First-principles data

Q: What does a mean-field microkinetic model on optB88-vdW//rev-vdW-DF2 (worse than guessing on published processes) give for thermal ALD of Ru on Ru(0001) from Ru(tmm)(CO)3, then (CH3)2NNH2 (doses: 10 Pa for 2 s then 100 Pa for 10 s, with 5 s purges, tmm: trimethylenemethane) (remark: this model missed its lab check; the model has no sink for the precursor's carbon, so any that stays limits growth; self-limited growth, with solid C favoured)?
A: The net number of Ru atoms deposited per unit area per cycle at 300 °C is 1.7 atoms/nm².

Q: What does r2SCAN+rVV10 on r2SCAN geometries give for one impact of a neutral 50 eV Ar atom on fluorinated m-HfO₂(1̄11) (18.3 F/nm²) (incident along the normal, aimed at a point 0.1 Å from the middle of the widest gap between the top atoms, on a line that passes 1.73 Å from F 1.0 Å above the top and 1.85 Å from F 0.3 Å above the top, slab at 0 K, at the moment of the greatest force on the projectile) (remark: not checked against measurements; one trajectory, not a mean)?
A: The E_pot relative to the resting slab plus the isolated projectile is 36.06 eV.

Task: estimate the HSE06 on r2SCAN geometries result for a Ga atom (bonded to 4 O; 3.83 Å from the defect) at an O vacancy holding one H (charge +1; as H on metal; the missing O was bonded to 3 Ga; nearest metals Ga at 2.0 Å, Ga at 2.2 Å, Ga at 2.7 Å, Ga at 3.0 Å and Ga at 3.3 Å) in In-Ga-O in the amorphous phase (In:Ga at. ratio 1:5) (remark: such values missed their lab check; a learned potential made the glass; includes a lasting rearrangement of the glass).
Answer: nuclear quadrupole coupling constant C_Q of ⁷¹Ga -19.9 MHz

Task: estimate the r2SCAN+rVV10//rev-vdW-DF2 result for the reaction Mo(CH3C(CH2)(CH3)N)((CH3)3CN)* → Mo((CH3)3CN)* + CH3C(CH2)(CH3)N* on Si-terminated hexagonal MoSi2(10-11) (remark: this method puts whole depositions too far uphill).
Answer: surface reaction energy ΔE, each adsorbate in its own cell -0.09 eV

Q: What does DFT (r2SCAN) give for a Si dangling bond (backed by two O and one Si) with added OH near the interface of SiO2 on Si0.75Ge0.25(110) strained to Si (1.4 Å into the a-SiO₂ from interface 1) (remark: one site in one model; this method missed its lab check)?
A: The r(O-H) at charge 0 is 0.967 angstrom, the harmonic O-H stretch wavenumber, charge state 0 is 3721 cm^-1, the fundamental O-H stretch frequency (anharmonic), charge state 0 is 3535 cm^-1, the harmonic O-D stretch wavenumber at charge state 0 is 2709 cm^-1 and the O-D local vibrational mode (LVM) frequency with anharmonic correction, charge state 0 is 2610 cm^-1.

Task: estimate the LAK on r2SCAN geometries result for a Zn atom (bonded to 4 O; 3.96 Å from the defect) at interstitial H (charge -1; as a hydroxyl; nearest metals Zn at 2.5 Å, Zn at 2.7 Å, Zn at 2.8 Å, Ga at 2.9 Å and Ga at 3.0 Å) in Ga-Zn-O in the amorphous phase (Ga:Zn at. ratio 1:2) (remark: such values missed their lab check; a learned potential made the glass; it may ionize in a larger cell; metals trap two of the electrons, and in HSE06 such forms are almost never as stable as charge +1).
Answer: zinc-67 quadrupolar coupling C_Q 19.2 MHz

Task: estimate the hybrid DFT (HSE06) result for Au on Zn's site in wurtzite ZnO (space group P63mc) (charge 0, spin 1/2, about Cs symmetry, nucleus: O with 3 Zn at 1.92 Å, 2.53 Å from the atom with the most spin).
Answer: p contribution to the site's PAW-sphere spin magnetisation 0.018 electrons

Q: What does DFT (r2SCAN) give for the Ia-3 phase of In₂O₃ in which lanthanum substitutes for 6.25% of the indium atoms (1.9×10²¹ dopants per cm³) (periodic array of neutral dopants, site beside 6 O, at the undoped r2SCAN lattice, site symmetry 2) (remark: not checked against measurements; another form is close in energy, and other methods may prefer it)?
A: The linear lattice strain per unit dopant concentration is 4.05 Å³ and the calculated ΔEg from dopant-induced strain only is -0.131 eV.

Q: What does r2SCAN+rVV10 give for a cluster of 3 Pd atoms on Si(111) with each top Si atom bonded to one CH₃ (most stable configuration found, no reaction with the surface) (remark: this method missed its lab check; may include a change of the surface itself; an atom lies within the surface; includes the cost of raising sunken adatoms to the surface; rests on an intact structure that is metastable against reacting with the surface)?
A: The binding energy per atom relative to isolated adatoms (positive = bound) is -1.56 eV.

Q: What does r2SCAN+rVV10 give for the reaction O-[C8H11O2Si]* + HfCp(NMe2)3 → O-Hf(C5H5)(NMe2)2* + [C8H11O2Si]NMe2 (HfCp(NMe2)3 = (cyclopentadienyl)tris(dimethylamido)hafnium) at a full inhibitor layer of trimethoxy(phenyl)silane (bound by SiPh(OMe)3 + H* → SiC8H11O2* + CH4O; 2.1 per nm²), less one molecule per cell, on a-SiO₂ with a surface OH coverage of 4.1 per nm² (cell footprint 1.45 nm²) (remark: not checked against measurements; one patch of a glass that a learned potential made; the reference layer relaxed to a lower form; the slab has a lower form)?
A: The E(adsorbed products) − E(separated reactants) is -0.03 eV and the ΔE_rxn (separated reactants → separated products) is 0.05 eV.

Q: What does PBEsol (partly with r2SCAN force constants) + T-matrix and Boltzmann transport give for an Y_{Si} center in 4H-SiC (4H, Si(k) site, q = -1, defect concentration 1×10²⁰ cm⁻³, T = 300 K, RTA, free-carrier scattering neglected) (remark: the same calculation in r2SCAN missed its lab check on dopants that give free carriers; the defect's scattering is probably a little low; from a small supercell, whose images affect the defect strongly)?
A: The 50% accumulation frequency of the lattice thermal conductivity is 2.6 THz and the phonon mean free path at 50% cumulative thermal conductivity is 560 nm.

Task: estimate the hybrid DFT (HSE06) result for KAu₄Sn₂ (space group I4̄c2) (after r2SCAN structural relaxation).
Answer: specific Sharvin conductance, (001) plane 0.479 ×10¹⁵ S/m², specific Sharvin conductance, (100) plane 0.350 ×10¹⁵ S/m², specific Sharvin conductance, (110) plane 0.352 ×10¹⁵ S/m², specific Sharvin conductance, (101) plane 0.445 ×10¹⁵ S/m² and specific Sharvin conductance, (111) plane 0.424 ×10¹⁵ S/m²

Q: What does ωB97M-V//ωB97X-D3(BJ) give for gaseous W(C6H6)2 (name: bis(benzene)tungsten)?
A: The energy change of the cation on relaxation from the neutral geometry is 0.00 eV.

Q: What does CCSD(T)//PBE0-D3(BJ) give for the gas-phase reaction Ag(nacnac) → Ag + nacnac (nacnac: N,N'-dimethyl-2,4-pentanediiminato) (remark: not checked against measurements)?
A: The bond dissociation enthalpy at 298 K is 222.1 kJ/mol.

Q: What does ωB97X-D3(BJ) give for gaseous BMe3(OH2) (name: aquatrimethylboron)?
A: The B–C distance (center to ligand) is 1.604 angstrom, the distance between the boron and oxygen atoms is 1.926 angstrom, the smallest C–B–C bond angle is 117 deg, the largest ∠C–B–C is 118 deg, the smallest C–B–O valence angle is 99 deg and the largest C–B–O bond angle is 100 deg.

Q: What does harmonic transition-state theory on optB88-vdW//rev-vdW-DF2 give for CH₃NH(ads) → CH₂NH(ads) + H(ads) on Si-terminated PtSi(011) (axes b < a < c) (remark: the same calculation in rev-vdW-DF2 missed its lab check on barriers)?
A: The log10(k1/s⁻¹), forward step, T = 200 °C is 3.3, the log10(k1/s⁻¹), forward step, T = 300 °C is 4.8, the log10(k1/s⁻¹), forward step, T = 400 °C is 5.8 and the 300 °C reverse rate constant per site at unit coverages, log10(k/s⁻¹) is 5.8.

Q: What does r2SCAN+rVV10 give for ClF3 adsorbed on AlN(0001), with NH2 on three in four of the top Al atoms and NH3 on the rest (coverage 1.00 per nm², intact) (remark: not checked against measurements; the slab has an unscreened polarization field; at best metastable, as a reacted form is lower in r2SCAN+rVV10)?
A: The energy of adsorption, negative when adsorption is favorable is -0.98 eV.

Task: estimate the DD-PBE0 result for a substitutional chlorine impurity (Cl_O) in amorphous In-Ga-Zn-O of composition In:Ga:Zn = 4:2:3 (mean over sites, EF = E_CBM, vs. ½Cl₂ and ½O₂) (remark: a learned potential made the glass; not checked against measurements; some of its traps are shallow in r2SCAN, and may ionise in a larger cell).
Answer: ΔEf (charge -1) 3.24 eV

Task: estimate the DFT (r2SCAN) result for Pt2Al3 (space group P-3m1) (remark: not checked against measurements).
Answer: Schottky defect formation energy per formula unit, non-interacting defects 8.42 eV, energy to form two complementary antisites, unbound and far apart 4.57 eV, EFP(Pt) for a non-interacting vacancy and interstitial 3.12 eV and EFP(Al) for a non-interacting vacancy and interstitial 3.19 eV

Q: What does HSE06 on r2SCAN geometries give for a Zn atom (bonded to 4 O; 2.19 Å from the defect) at an O vacancy holding two H (charge +2; as one H on metal and a hydroxyl; the missing O was bonded to 2 In and 2 Zn; nearest metals In at 2.0 Å, In at 2.2 Å, Zn at 2.2 Å, Zn at 2.3 Å and Ga at 3.4 Å) in amorphous InGaZnO4 of low density (5.24 g/cm³) (remark: such values missed their lab check; a learned potential made the glass)?
A: The zinc-67 quadrupolar coupling C_Q is 36.2 MHz.

Task: estimate the ωB97X-D3(BJ) result for an intermediate in the gas-phase ligand metathesis TaBr₅ + AlH₃ → TaHBr₄ + AlH₂Br (singlet state, after bond formation but before bond cleavage).
Answer: tantalum–bromine distance for the bond that the reaction cleaves 2.69 angstrom, MBO of the Ta–Br bond that breaks in the reaction 0.57, aluminum–hydrogen distance for the bond that the reaction cleaves 1.70 angstrom, MBO of the Al–H bond that breaks in the reaction 0.39, Ta-H internuclear distance for the bond formed in going from reactants to products 1.88 angstrom and Mayer bond order of the Ta–H bond formed in the reaction 0.50

Task: estimate the DFT (PBEsol) result for a Naᵢ center in zinc blende BP (defect charge of +1).
Answer: Na-B bond length (4 nearest B atoms) 2.08 angstrom, Na–B bond-stretching force constant (4 nearest B neighbours) 7.9 eV/Å², Na-P bond length (6 nearest P atoms) 2.37 angstrom and Na–P bond-stretching force constant (6 nearest P neighbours) 6.7 eV/Å²

Task: estimate the TASK on r2SCAN geometries result for 3C-SiC:Sn (F-43m, 1.56% of C sites, [Sn] = 7.6×10²⁰ cm⁻³) (neutral dopants in a periodic supercell, undoped r2SCAN lattice parameters, without SOC) (remark: not checked against measurements).
Answer: calculated mean energy of the second-lowest impurity band in the gap (above the valence band edge) 1.07 eV, calculated bottom of the second-lowest impurity band in the gap (above the valence band edge) 0.90 eV, calculated top of the second-lowest impurity band in the gap (above the valence band edge) 1.25 eV, filling of the second-lowest impurity band in the gap 100 %, share on Sn of the second-lowest impurity band in the gap 32 % and share on Sn's neighbors of the second-lowest impurity band in the gap 19 %

Task: estimate the scalar-relativistic Hartree-Fock result for an isolated pair of neutral Sc and Ba atoms (lowest electronic state found, relative to the separate atoms) (remark: not checked against measurements).
Answer: interaction energy at a separation of 0.6 Å 1079.9 eV, interaction energy at a separation of 0.7 Å 649.0 eV, interaction energy at a separation of 0.8 Å 419.3 eV, interaction energy at a separation of 0.9 Å 284.3 eV, interaction energy at a separation of 1 Å 194.5 eV and interaction energy at a separation of 1.1 Å 132.0 eV

Q: What does ωB97M-V//ωB97X-D3(BJ) give for the gas-phase dissociation HfMeF → HfF + CH3 (remark: not checked against measurements; the spin-orbit correction may lower a closed shell slightly too much)?
A: The D_0 is 2.91 eV.

Q: What does optB88-vdW//rev-vdW-DF2 give for the decomposition of surface-bound CHCHCHCHCCHO to surface-bound CCHCHCHCCHO and hydrogen adatom on Ir(211) (remark: not checked against measurements)?
A: The surface reaction energy ΔE, each adsorbate in its own cell is 0.21 eV.

Q: What does rev-vdW-DF2 on r2SCAN+rVV10 geometries give for one H2O molecule in amorphous SiOCN with 11% H (modelled as Si40O40N18C10H14) (at one cell's lowest site, centred 1.89 Å from the nearest atom of the undisturbed glass, closest contact O to H 1.82 Å) (remark: not checked against measurements; the glass is a bond-switching model; for the intact gas, which may also react with the glass)?
A: The insertion energy (from the gas phase, negative when bound) is -0.60 eV.

Q: What does r2SCAN+rVV10 give for Zn-W co-doped wurtzite GaN with 25% Zn and 8.33% W on the cation sites (cell and ions relaxed to zero stress, single Ga₃₂Zn₁₂W₄N₄₈ SQS cell) (remark: not checked against measurements; the gap is narrow, which makes responses unsure)?
A: The k_t² is 1.5 %.

Q: What does DFT (r2SCAN) give for an In atom (bonded to 5 O at 2.11 to 2.22 Å) in amorphous InGaZnO_x (In/Ga/Zn molar ratio 5/1/3) (no defects, quench #1) (remark: such values missed their lab check, which had only other elements; a learned potential made the glass)?
A: The ¹¹⁵In quadrupolar coupling constant C_Q is 180 MHz and the asymmetry ηQ of the quadrupole coupling tensor is 0.18.

Task: estimate the DFT (r2SCAN) result for B-substituted wurtzite AlN (16.7% cation-site substitution) ((0001) film, +3% epitaxial strain, one Al₄₀B₈N₄₈ SQS supercell) (remark: the same calculation in r2SCAN+rVV10 missed its lab check).
Answer: ε∞ perpendicular to c 4.44 and ε∞,∥ 4.50

Task: estimate the RPBE//rev-vdW-DF2 result for the reaction Mo(PhEt)2* → Mo(cyclo[C(CHCH3)CHCHCHCHCH])(PhEt)* + H* on Mo(321) (PhEt: ethylbenzene).
Answer: activation energy from the adsorbed reactant 0.77 eV and apparent activation energy relative to the gas-phase reactant -2.12 eV

Task: estimate the ωB97M(2)//PBE0-D3(BJ) result for the gas-phase reaction [CoBr2]2 → 2 CoBr2 (remark: not checked against measurements; a ground state's spin is unsure).
Answer: dissociation enthalpy (T = 298 K) 123.9 kJ/mol